DFT results

Calculations on neutral antisite Co on the Ni sublattice in RhCo₂Ni in P4mm, #99 (calculated in a cell of 32 atoms) with PBEsol yield an average DOS within approximately ±0.4 eV of the Fermi level of 1.318 states/eV per atom, an electron spin polarization in an energy window around EF of -30.95 %, a total spin magnetic moment of the cell of 37.41 Bohr magnetons and a maximum local spin moment of 1.777 Bohr magnetons.